Relaxed structures from a DFT study of Si on Hf's site near the interface of amorphous HfO2 on amorphous In3GaZn2O8

They can include metastable forms and reference structures, such as a clean host or a free molecule. Learned potentials proposed many of the starting structures, and made any amorphous part.

A periodic cell (Ga10Hf39In30O160SiZn20, charge -1, net moment 1 μB), relaxed in r2SCAN:
260
Lattice="11 0 0 0 11 0 0 0 26.6804" pbc="T T T"
O 4.395 5.794 0.289
In 1.762 9.264 0.261
O 5.082 0.049 0.525
Ga 0.824 4.094 0.746
O 3.536 8.294 0.703
In 9.616 1.855 0.936
O 10.517 5.407 0.927
Zn 5.067 1.907 1.113
O 0.474 7.76 1.104
O 7.032 5.32 1.384
Zn 6.934 7.419 1.391
O 7.405 9.676 1.443
O 8.885 7.364 1.561
In 9.628 9.401 1.786
O 0.582 2.623 1.908
O 0.713 10.199 1.894
In 1.87 0.962 2.012
O 1.978 5.066 1.957
In 4.881 9.54 1.976
In 3.694 6.529 2.091
Zn 7.234 0.418 2.303
In 8.895 5.274 2.339
O 3.571 2.172 2.435
Zn 5.97 4.138 2.432
Ga 0.767 6.455 2.417
O 9.24 0.41 2.46
O 6.45 2.283 2.504
O 5.424 7.627 2.732
O 9.147 3.206 2.765
O 3.14 10.421 2.944
Zn 3.044 3.831 3.29
O 2.155 7.351 3.29
O 4.631 5.038 3.434
O 5.799 10.722 3.554
O 10.532 5.913 3.666
In 1.549 9.251 3.717
Zn 4.258 0.881 3.835
O 10.275 9.078 3.886
Zn 7.757 2.454 3.981
In 0.001 3.393 3.995
O 0.705 1.259 4.231
O 7.901 5.602 4.247
In 9.949 0.117 4.511
In 5.781 6.573 4.661
In 9.255 7.367 4.673
O 1.877 3.945 4.791
O 8.016 0.701 4.94
O 7.295 8.084 4.873
In 6.665 9.936 5.325
O 3.53 1.319 5.512
O 7.055 3.091 5.709
O 9.805 3.66 5.665
O 3.851 6.89 5.694
O 1.865 9.307 5.782
Ga 8.098 4.643 5.883
In 1.555 1.085 6.182
In 2.628 5.236 6.249
O 6.327 5.499 6.372
O 4.777 9.666 6.357
O 10.666 0.023 6.528
O 9.906 7.889 6.574
Ga 3.36 8.442 6.551
Ga 4.317 0.377 6.906
Zn 5.504 3.582 6.929
In 7.661 1.436 6.966
Zn 0.311 9.147 6.983
O 7.507 10.363 7.202
O 5.585 1.565 7.455
O 8.807 5.248 7.528
O 1.019 5.506 7.492
O 3.823 4.217 7.569
In 10.609 3.95 7.692
O 2.768 0.233 7.879
O 0.892 2.213 7.897
Ga 9.133 7.007 7.95
O 9.117 2.316 8.12
Zn 6.309 6.04 8.175
O 2.822 8.056 8.286
In 10.364 0.58 8.598
O 7.516 7.547 8.729
O 6.315 4.058 8.864
O 0.498 9.734 8.877
Zn 1.466 6.668 9.014
Zn 2.296 1.782 9.13
In 7.047 9.682 9.078
O 10.396 6.983 9.301
Zn 5.433 1.36 9.469
In 2.618 9.772 9.531
In 4.282 4.444 9.649
O 5.044 10.415 9.566
O 9.066 10.04 9.75
O 7.3 1.25 9.759
In 8.06 3.359 9.767
O 5.24 6.431 9.804
O 3.919 2.417 9.942
O 10.17 4.185 9.894
O 2.578 5.592 10.32
Ga 10.489 8.768 10.268
O 10.473 1.196 10.58
O 2.23 0.522 10.682
Ga 9.825 5.863 10.799
O 1.248 7.975 10.765
In 7.009 7.05 10.926
O 8.018 5.218 11.118
In 3.764 7.183 11.111
O 6.733 9.123 11.182
In 8.543 0.555 11.268
O 9.113 7.613 11.32
O 3.551 9.176 11.414
Ga 5.168 10.094 11.524
In 10.639 2.97 11.727
O 8.543 2.665 11.817
Zn 0.767 0.285 11.903
In 3.47 1.863 12.003
O 4.112 4.073 12.028
O 1.655 2.982 12.099
O 10.706 9.636 12.12
O 5.361 0.858 12.271
O 10.829 5.261 12.312
In 2.052 4.939 12.361
O 5.536 6.718 12.503
In 1.19 8.21 12.832
Zn 8.055 4.209 12.857
O 2.864 6.75 13.037
In 8.95 8.791 13.049
O 8.077 10.798 13.14
Ga 5.07 5.066 13.19
O 10.823 1.366 13.288
O 2.527 0.601 13.504
O 5.162 9.687 13.539
O 6.477 4.113 13.839
O 10.443 7.346 13.79
Si 10.614 5.737 14.119
Zn 5.72 7.888 14.079
Hf 6.197 0.33 14.217
O 9.401 4.564 14.244
O 7.621 7.857 14.253
Zn 3.37 9.985 14.343
O 1.191 5.422 14.432
Zn 9.458 0.694 14.585
O 2.039 8.602 14.673
Hf 1.15 1.211 14.922
O 4.279 5.156 14.884
O 5.224 1.932 15.069
Hf 2.887 6.643 15.351
O 0.033 10.561 15.385
O 7.807 0.402 15.549
O 10.473 2.255 15.675
Zn 8.296 6.82 15.664
O 4.61 7.81 15.711
Hf 5.814 3.91 15.779
O 10.138 5.981 15.924
O 2.409 2.379 15.991
O 5.328 10.555 15.956
O 2.597 10.846 16.132
O 7.58 2.92 16.331
Hf 9.437 3.826 16.312
O 6.87 5.538 16.348
Hf 4.13 1.172 16.68
Hf 1.088 9.541 16.761
O 2.223 5.384 16.89
O 1.936 7.721 16.972
O 7.548 7.95 17.132
O 4.467 3.424 17.237
Hf 5.653 8.869 17.161
Hf 7.76 1.092 17.404
Hf 0.431 6.343 17.524
O 10.487 8.231 17.466
O 0.176 4.142 17.559
Hf 2.147 3.476 17.704
O 9.366 10.761 17.803
O 8.823 4.848 18.037
O 5.802 1.33 18.096
O 9.245 2.217 18.231
Hf 7.127 5.987 18.327
O 3.257 1.738 18.47
O 5.298 7.354 18.483
Hf 8.86 8.878 18.489
O 4.385 9.845 18.472
O 7.06 10.107 18.451
O 1.171 10.542 18.539
O 0.851 2.146 19.042
O 6.12 4.566 19.146
Hf 10.468 0.633 19.262
Hf 4.972 2.986 19.34
Hf 10.116 3.716 19.419
O 2.779 4.314 19.45
O 10.905 5.854 19.466
O 8.367 7.138 19.519
Hf 3.843 8.203 19.671
O 1.798 7.648 19.826
Hf 2.419 0.726 20.034
Hf 5.951 10.935 20.011
O 9.974 9.42 20.117
O 6.717 2.092 20.27
O 4.388 1.126 20.635
Hf 1.767 5.636 20.619
O 9.79 1.978 20.697
O 8.654 4.491 20.662
O 3.897 6.508 20.794
O 2.739 9.81 20.819
O 0.609 0.222 21.024
O 5.138 9.183 20.977
O 0.394 4.034 21.107
Hf 9.388 6.313 21.167
Hf 0.773 9.045 21.174
O 4.845 3.677 21.326
O 7.414 10.666 21.285
O 2.285 2.051 21.669
Hf 7.234 3.381 21.718
O 0.189 7.011 21.858
O 8.12 7.641 22.032
Hf 0.289 2.177 22.078
O 6.574 5.279 22.374
Hf 4.565 5.563 22.439
O 2.322 5.596 22.53
Hf 8.354 9.55 22.555
Hf 4.118 2.178 22.657
Hf 3.927 9.238 22.676
O 2.029 8.562 22.843
O 10.349 9.396 22.808
O 4.224 0.127 23.128
O 8.774 2.767 23.126
O 9.056 5.55 23.081
O 6.184 2.286 23.183
O 4.907 7.497 23.315
O 0.659 0.691 23.73
O 4.035 4.034 23.665
O 0.393 3.243 23.821
Hf 7.393 6.654 23.79
Hf 1.359 6.852 23.777
O 8.71 10.992 24.14
O 7.462 8.706 24.202
Hf 9.701 4.235 24.497
Hf 7.569 1.721 24.577
O 3.217 1.871 24.595
Hf 10.561 10.26 24.686
O 6.176 0.191 24.898
O 5.785 5.803 24.892
O 0.001 5.895 24.94
O 3.778 9.274 24.874
O 2.877 6.324 24.97
O 0.63 8.499 25.233
Hf 4.166 0.19 25.305
Hf 1.174 1.913 25.284
O 8.048 3.499 25.456
O 8.458 6.226 25.495
Hf 3.851 4.336 25.625
Hf 4.536 7.42 25.571
Hf 7.351 9.924 26.039
O 10.871 0.582 26.202
O 10.59 3.151 26.191
O 9.342 9.173 26.207
O 2.16 3.543 26.281
Zn 6.775 4.708 26.253
O 5.287 3.183 26.382
Hf 10.095 7.117 26.354
O 6.147 8.274 26.446
O 2.406 0.333 26.529
O 7.987 0.96 26.558

A periodic cell (Ga10Hf39In30O160SiZn20, charge +1, net moment 1 μB), relaxed in r2SCAN:
260
Lattice="11 0 0 0 11 0 0 0 26.6804" pbc="T T T"
O 4.375 5.76 0.322
In 1.731 9.261 0.258
O 5.085 0.014 0.493
Ga 0.833 4.093 0.738
O 3.483 8.28 0.719
In 9.618 1.841 0.943
O 10.507 5.406 0.91
Zn 5.089 1.877 1.07
O 0.406 7.795 1.119
O 7.015 5.299 1.416
Zn 6.904 7.385 1.413
O 7.411 9.676 1.481
O 8.85 7.348 1.589
In 9.615 9.397 1.782
O 0.6 2.617 1.916
In 4.881 9.516 1.946
O 0.705 10.22 1.897
In 1.897 0.955 1.958
O 1.948 5.07 1.961
In 3.66 6.524 2.094
Zn 7.223 0.424 2.3
In 8.889 5.251 2.333
O 3.586 2.156 2.412
Zn 5.926 4.121 2.437
Ga 0.733 6.463 2.399
O 9.238 0.408 2.473
O 6.426 2.275 2.519
O 9.147 3.187 2.756
O 5.391 7.615 2.756
O 3.138 10.415 2.923
Zn 3.027 3.813 3.242
O 2.117 7.343 3.297
O 4.602 5.027 3.452
O 5.784 10.706 3.557
O 10.509 5.916 3.656
In 1.545 9.256 3.692
Zn 4.245 0.865 3.825
O 10.272 9.078 3.884
Zn 7.753 2.443 3.973
In 0.01 3.35 3.967
O 7.885 5.595 4.235
O 0.691 1.241 4.27
In 9.938 0.109 4.503
In 5.769 6.57 4.643
In 9.237 7.361 4.634
O 1.871 3.93 4.752
O 8.007 0.687 4.937
O 7.29 8.078 4.871
In 6.652 9.927 5.316
O 3.502 1.264 5.514
O 9.786 3.633 5.608
O 7.043 3.08 5.701
O 3.836 6.892 5.683
O 1.865 9.326 5.767
Ga 8.076 4.636 5.856
In 1.555 1.004 6.211
In 2.627 5.226 6.181
O 6.312 5.51 6.355
O 4.784 9.639 6.382
O 9.9 7.85 6.542
Ga 3.348 8.439 6.539
O 10.658 10.95 6.514
Ga 4.289 0.347 6.915
Zn 5.489 3.561 6.888
In 7.641 1.405 6.956
Zn 0.316 9.081 6.967
O 7.541 10.321 7.189
O 5.578 1.528 7.416
O 1.021 5.459 7.436
O 3.816 4.22 7.516
O 8.806 5.214 7.488
In 10.619 3.892 7.595
O 2.783 0.186 7.948
O 0.889 2.151 7.899
Ga 9.147 6.96 7.918
O 9.14 2.272 8.048
Zn 6.248 6.059 8.149
O 2.779 8.031 8.263
In 10.342 0.509 8.541
O 6.286 4.083 8.804
O 7.538 7.489 8.755
Zn 1.481 6.611 8.948
O 0.463 9.662 8.872
In 7.106 9.6 9.06
Zn 2.209 1.78 9.267
O 10.437 6.96 9.259
Zn 5.447 1.274 9.427
O 7.324 1.289 9.64
In 8.036 3.389 9.649
In 4.261 4.412 9.585
In 2.585 9.691 9.573
O 5.205 10.32 9.635
O 10.11 4.181 9.739
O 5.196 6.426 9.813
O 9.044 9.967 9.832
O 3.979 2.366 9.88
O 2.594 5.599 10.297
Ga 10.519 8.706 10.295
O 10.477 1.063 10.511
O 2.243 0.389 10.737
Ga 9.778 5.826 10.683
In 6.947 6.967 10.93
O 1.274 8.004 10.858
O 7.997 5.202 11.084
In 8.502 0.649 11.196
In 3.7 7.147 11.208
O 1.728 2.943 11.308
O 9.227 7.537 11.349
O 6.84 9.026 11.356
In 10.684 2.912 11.453
O 3.647 9.142 11.454
Ga 5.254 10.062 11.592
O 8.573 2.723 11.691
Zn 0.744 0.21 11.939
In 3.529 1.812 11.921
O 4.132 4.016 12.083
O 10.796 5.104 12.118
O 5.426 0.866 12.225
In 2.121 4.731 12.24
O 10.677 9.566 12.305
O 5.463 6.732 12.538
Zn 8.056 4.15 12.848
In 8.665 8.948 12.779
In 1.065 8.066 12.971
O 10.806 1.495 13.124
O 8.04 10.94 13.062
Ga 5.068 5.062 13.239
O 2.693 6.574 13.158
O 2.555 0.867 13.544
O 5.204 9.8 13.644
O 6.497 4.122 13.849
Si 10.772 5.178 13.807
O 0.979 4.074 14.034
O 10.954 6.733 14.146
O 7.75 7.779 14.139
Zn 5.842 7.966 14.072
Hf 6.263 0.472 14.245
O 9.337 4.609 14.343
Zn 3.334 10.203 14.313
Zn 9.636 0.697 14.579
Hf 1.107 1.822 14.745
O 2.098 8.662 14.727
O 4.351 5.282 14.937
O 5.202 2.014 15.108
O 7.966 0.51 15.444
Hf 3.081 6.872 15.411
O 0.42 10.946 15.355
O 10.372 2.357 15.648
Zn 8.412 6.843 15.62
O 4.803 7.944 15.71
Hf 5.834 3.991 15.828
O 2.455 2.397 16.122
O 5.682 10.755 16.1
O 3.041 10.743 16.223
O 7.531 2.948 16.409
Hf 9.368 3.888 16.416
O 1.915 5.583 16.375
O 6.902 5.603 16.379
O 9.839 5.986 16.603
Hf 1.336 9.726 16.702
Hf 4.25 1.25 16.797
O 7.591 8.078 17.046
Hf 5.746 9.024 17.188
O 4.54 3.557 17.32
O 2.464 7.945 17.342
Hf 7.796 1.057 17.358
O 10.776 8.346 17.359
O 0.147 4.136 17.605
Hf 0.659 6.45 17.735
O 9.471 10.798 17.67
Hf 2.108 3.519 17.77
O 5.902 1.381 18.217
O 8.687 4.801 18.176
O 9.245 2.223 18.253
Hf 6.998 6.203 18.323
Hf 9.028 8.909 18.328
O 5.286 7.464 18.456
O 4.457 9.988 18.52
O 7.192 10.15 18.5
O 1.29 10.733 18.458
O 3.336 1.97 18.61
O 2.191 5.169 18.934
O 0.921 2.241 19.086
Hf 10.513 0.661 19.214
O 6.063 4.817 19.247
Hf 5.2 3.05 19.409
Hf 3.549 8.237 19.386
Hf 10.173 3.734 19.476
O 10.696 5.889 19.547
O 8.357 7.264 19.468
O 1.448 7.762 19.759
O 10.01 9.564 19.983
Hf 5.901 10.787 20.041
Hf 2.489 0.77 20.054
O 6.8 2.429 20.452
O 4.491 1.124 20.684
O 9.836 1.997 20.702
O 8.693 4.53 20.66
Hf 1.524 5.835 20.727
O 3.621 6.708 20.727
O 2.7 9.774 20.718
O 5.087 9.132 20.902
O 0.639 0.251 20.992
O 4.313 3.766 21.126
O 0.457 4.041 21.134
Hf 9.281 6.375 21.137
Hf 0.686 9.141 21.198
O 7.326 10.713 21.396
O 2.292 1.992 21.71
Hf 7.493 3.488 21.936
O 0.073 7.027 21.917
Hf 0.307 2.167 22.112
O 8.021 7.651 22.079
Hf 4.413 5.546 22.235
O 6.428 5.228 22.35
Hf 4.143 2.199 22.639
O 2.276 5.673 22.594
Hf 3.906 9.171 22.576
Hf 8.2 9.564 22.663
O 1.961 8.602 22.811
O 10.217 9.452 22.79
O 4.188 0.074 23.09
O 8.868 5.392 23.054
O 6.195 2.386 23.217
O 8.904 2.641 23.243
O 4.834 7.414 23.28
O 4.049 4.086 23.625
O 0.611 0.692 23.732
O 0.442 3.269 23.841
Hf 7.265 6.613 23.788
Hf 1.348 6.919 23.854
O 7.287 8.674 24.269
O 8.618 10.952 24.251
O 3.215 1.869 24.549
Hf 9.725 4.233 24.53
Hf 7.524 1.732 24.652
Hf 10.503 10.276 24.697
O 3.75 9.229 24.844
O 6.134 0.216 24.898
O 10.933 5.93 24.911
O 5.762 5.81 24.977
O 2.804 6.348 25.08
Hf 4.13 0.149 25.24
O 0.581 8.53 25.24
Hf 1.18 1.916 25.277
O 8.049 3.528 25.47
O 8.407 6.272 25.479
Hf 3.866 4.337 25.599
Hf 4.501 7.409 25.578
Hf 7.274 9.926 26.08
O 10.849 0.584 26.21
O 10.596 3.142 26.206
O 9.283 9.168 26.222
O 5.298 3.162 26.349
O 2.179 3.524 26.289
Zn 6.765 4.705 26.286
Hf 10.022 7.126 26.357
O 2.395 0.327 26.503
O 7.924 0.986 26.626
O 6.05 8.307 26.563

A periodic cell (Ga10Hf39In30O160SiZn20), relaxed in r2SCAN:
260
Lattice="11 0 0 0 11 0 0 0 26.6804" pbc="T T T"
In 1.72 9.249 0.247
O 4.358 5.746 0.327
O 5.062 0.014 0.506
Ga 0.835 4.083 0.737
O 3.468 8.267 0.727
In 9.619 1.833 0.944
O 10.506 5.398 0.918
Zn 5.071 1.878 1.067
O 0.396 7.791 1.128
O 7.004 5.299 1.427
Zn 6.904 7.387 1.411
O 7.402 9.654 1.48
O 8.848 7.34 1.617
In 9.61 9.39 1.782
O 0.597 2.61 1.922
In 4.871 9.505 1.942
O 0.7 10.214 1.895
In 1.894 0.945 1.951
O 1.942 5.059 1.966
In 3.651 6.515 2.096
Zn 7.211 0.425 2.253
In 8.881 5.24 2.332
O 3.575 2.151 2.414
Zn 5.915 4.116 2.437
Ga 0.722 6.452 2.399
O 9.227 0.4 2.474
O 6.413 2.272 2.519
O 9.138 3.177 2.757
O 5.381 7.608 2.757
O 3.131 10.407 2.927
Zn 3.018 3.804 3.248
O 2.106 7.33 3.302
O 4.592 5.018 3.457
O 5.784 10.705 3.543
O 10.505 5.9 3.661
In 1.536 9.246 3.685
Zn 4.242 0.857 3.822
O 10.267 9.075 3.884
Zn 7.74 2.424 3.971
In 0.003 3.349 3.966
O 7.879 5.589 4.235
O 0.68 1.242 4.273
In 9.931 0.104 4.503
In 5.764 6.565 4.64
In 9.229 7.356 4.622
O 1.863 3.924 4.76
O 8.002 0.681 4.945
O 7.283 8.073 4.867
In 6.645 9.925 5.303
O 3.495 1.265 5.506
O 9.784 3.636 5.609
O 7.04 3.07 5.701
O 3.832 6.891 5.677
O 1.855 9.317 5.76
Ga 8.07 4.628 5.853
In 1.548 1.013 6.212
In 2.621 5.23 6.18
O 6.301 5.501 6.349
O 4.771 9.642 6.361
O 9.892 7.851 6.53
Ga 3.341 8.44 6.53
O 10.653 10.95 6.513
Ga 4.277 0.345 6.91
Zn 5.479 3.554 6.88
In 7.628 1.393 6.968
Zn 0.308 9.08 6.963
O 7.518 10.309 7.183
O 5.562 1.527 7.412
O 1.018 5.471 7.435
O 3.808 4.217 7.509
O 8.796 5.219 7.481
In 10.618 3.899 7.593
O 2.769 0.189 7.939
O 0.887 2.158 7.899
Ga 9.135 6.968 7.907
O 9.138 2.269 8.037
Zn 6.247 6.052 8.144
O 2.783 8.033 8.254
In 10.342 0.509 8.54
O 7.525 7.492 8.738
O 6.277 4.074 8.791
O 0.466 9.664 8.863
Zn 1.478 6.625 8.954
In 7.086 9.603 9.061
O 10.426 6.967 9.244
Zn 2.191 1.783 9.286
Zn 5.429 1.267 9.431
O 7.312 1.269 9.603
In 8.032 3.389 9.627
In 4.253 4.407 9.579
In 2.59 9.691 9.569
O 5.168 10.313 9.619
O 10.107 4.181 9.719
O 5.198 6.414 9.809
O 9.04 9.97 9.806
O 3.971 2.368 9.884
O 2.594 5.597 10.287
Ga 10.518 8.716 10.288
O 10.479 1.062 10.51
O 2.246 0.384 10.738
Ga 9.775 5.83 10.664
O 1.276 7.991 10.825
In 6.953 6.973 10.924
O 7.995 5.205 11.05
In 8.495 0.649 11.172
In 3.716 7.13 11.209
O 1.713 2.939 11.297
O 9.209 7.546 11.328
O 6.819 9.029 11.329
In 10.667 2.914 11.451
O 3.634 9.125 11.456
Ga 5.234 10.059 11.588
O 8.553 2.721 11.65
In 3.525 1.82 11.936
Zn 0.76 0.236 11.971
O 4.102 4.021 12.087
O 10.788 5.093 12.086
O 5.408 0.852 12.21
In 2.094 4.737 12.229
O 10.695 9.57 12.267
O 5.479 6.717 12.534
Zn 8.046 4.155 12.816
In 8.692 8.959 12.776
In 1.112 8.086 12.942
O 8.006 10.931 13.014
O 10.78 1.509 13.132
Ga 5.049 5.056 13.247
O 2.714 6.566 13.153
O 2.508 0.884 13.539
O 5.18 9.792 13.648
O 6.463 4.044 13.775
Si 10.736 5.213 13.783
O 0.952 4.115 14.026
O 10.915 6.785 14.027
O 7.755 7.814 14.134
Zn 5.848 7.963 14.059
Hf 6.277 0.424 14.254
O 9.291 4.646 14.28
Zn 3.312 10.238 14.33
Zn 9.648 0.743 14.625
O 2.103 8.659 14.726
Hf 1.074 1.89 14.769
O 4.396 5.28 14.965
O 5.188 1.958 15.071
O 8 0.374 15.427
Hf 3.097 6.868 15.438
O 0.441 10.996 15.387
O 10.337 2.433 15.648
Zn 8.518 6.864 15.56
O 4.836 7.923 15.699
Hf 5.884 3.911 15.775
O 2.455 2.401 16.133
O 5.72 10.735 16.134
O 3.052 10.738 16.242
O 7.099 5.446 16.314
O 7.534 2.818 16.352
Hf 9.286 3.988 16.447
O 1.925 5.568 16.364
O 9.967 5.991 16.448
Hf 1.338 9.718 16.709
Hf 4.287 1.228 16.814
O 7.621 7.966 17.052
Hf 5.785 8.946 17.207
Hf 7.807 0.972 17.343
O 4.657 3.449 17.294
O 2.498 7.949 17.33
O 10.79 8.319 17.359
O 0.089 4.103 17.63
Hf 0.582 6.379 17.665
O 9.496 10.709 17.653
Hf 2.026 3.447 17.811
O 5.928 1.317 18.266
O 9.229 2.074 18.303
O 8.585 4.596 18.268
Hf 7.111 6.041 18.299
Hf 9.036 8.844 18.331
O 5.282 7.414 18.43
O 4.479 9.944 18.526
O 7.213 10.071 18.5
O 1.297 10.688 18.476
O 3.335 1.95 18.618
O 2.199 5.094 18.931
O 0.897 2.179 19.093
Hf 10.492 0.596 19.23
O 5.963 4.852 19.277
Hf 5.212 3.043 19.401
Hf 3.562 8.187 19.35
Hf 10.051 3.675 19.475
O 10.675 5.864 19.536
O 8.355 7.197 19.474
O 1.458 7.737 19.778
O 10.003 9.509 19.999
Hf 5.901 10.752 20.026
Hf 2.492 0.729 20.052
O 6.801 2.455 20.471
O 4.497 1.086 20.692
O 9.818 1.942 20.732
Hf 1.505 5.795 20.69
O 3.618 6.671 20.712
O 2.717 9.743 20.723
O 8.707 4.518 20.771
O 5.107 9.101 20.918
O 0.646 0.213 21.001
O 4.314 3.727 21.14
O 0.433 4.007 21.119
Hf 9.283 6.368 21.151
Hf 0.703 9.104 21.194
O 7.34 10.71 21.377
O 2.295 1.964 21.703
O 0.07 7.007 21.928
Hf 7.454 3.485 21.973
Hf 0.313 2.157 22.09
O 8.01 7.646 22.083
Hf 4.396 5.521 22.211
O 6.412 5.227 22.375
Hf 4.136 2.174 22.633
O 2.261 5.647 22.573
Hf 3.908 9.15 22.563
Hf 8.196 9.559 22.654
O 1.959 8.58 22.821
O 10.207 9.436 22.797
O 4.19 0.049 23.099
O 8.855 5.417 23.118
O 6.176 2.367 23.254
O 8.872 2.639 23.276
O 4.818 7.394 23.291
O 4.033 4.069 23.623
O 0.612 0.673 23.736
O 0.428 3.248 23.838
Hf 7.249 6.616 23.799
Hf 1.337 6.89 23.832
O 7.276 8.677 24.268
O 8.607 10.947 24.262
Hf 9.72 4.21 24.532
O 3.206 1.849 24.55
Hf 7.511 1.727 24.68
Hf 10.496 10.263 24.689
O 6.126 0.201 24.918
O 10.921 5.916 24.92
O 3.73 9.214 24.86
O 5.75 5.796 24.989
O 2.792 6.323 25.073
Hf 4.122 0.132 25.241
O 0.568 8.514 25.241
Hf 1.174 1.901 25.273
O 8.059 3.515 25.515
O 8.373 6.302 25.524
Hf 3.866 4.323 25.591
Hf 4.481 7.392 25.575
Hf 7.271 9.903 26.074
O 10.837 0.577 26.211
O 10.602 3.134 26.213
O 9.28 9.159 26.23
O 5.303 3.15 26.343
O 2.181 3.508 26.291
Zn 6.769 4.712 26.292
Hf 10.018 7.115 26.356
O 2.384 0.315 26.506
O 6.032 8.298 26.561
O 7.91 0.968 26.655
